First-principles data

a regular Ge-Ge bond with added H near the interface of GeO2 on Ge(001) (model 2) (0.0 Å into the Ge from interface 1) was studied in HSE06 (remark: one site in one model; this method missed its lab check), where its 73Ge isotropic hyperfine interaction at the main spin-bearing atom, charge state 0 equals -295.0 MHz. a regular Ge-Si bond near the interface of SiO2 on Ge(001) (0.2 Å into the amorphous SiO2 from interface 2, at a site bonded to 2 Ge + 1 O + 1 Si) was studied in HSE06 (remark: one site in one model; the defect moves or rebonds away from this site; this method missed its lab check), where its 73Ge isotropic hyperfine interaction at the main spin-bearing atom, charge state +1 equals -117.7 MHz. Within HSE06, interstitial H near the HfO2/Ge(001) interface (0.1 Å into the Ge from interface 2, the lower (001) face of Ge against HfO2, bonded to 1 O at charge +1, bonded to 1 O at charge -1) (remark: one site in one model; the H stays a proton, with its electrons on the stack's own atoms; this method missed its lab check) is found to have a 73Ge isotropic hyperfine interaction at the main spin-bearing atom, charge state 0 of -191.6 MHz.